DFT results

Q: What does r2SCAN give for a C vacancy near the interface of SiO2 on 4H-SiC(11-20) (3.8 Å into the 4H-SiC from interface 2, at a site bonded to 4 Si) (remark: one site in one model; a metastable level in HSE06; includes a wider rearrangement of the stack; the carrier is trapped on other atoms nearby; the same calculation in HSE06 missed its lab check)?
A: The transition level above valence band of 4H-SiC (-1/-2) is 2.17 eV.